According to r2SCAN, TiNbCo4Al2 (space group Pmm2) has an electrical resistivity at 300 K of 73 μΩ cm.
According to PBEsol, tetragonal Ti-Au compound TiAu$_4$ (space group I4/m) (+0.8% (110) biaxial strain) (remark: without LO-TO splitting) has a highest-frequency Γ mode without LO–TO splitting of 204 cm^-1.
According to GAM, MoPtNi2 (space group Pmm2) has a D(E) averaged from about 0.2 eV below to about 0.2 eV above E$_F$ of 0.987 states/eV per atom, a mean Fermi velocity ⟨v$_F$⟩ of 3.047 10⁵ m/s and a total energy with respect to the I$\bar{4}$m2 structure of 53.48 meV/atom.
At the r2SCAN+rVV10 level, rhombohedral HfMgO$_6$ScY (space group R3) (-3.6% (0001) biaxial strain) shows a calculated smallest direct gap of 5.193 eV.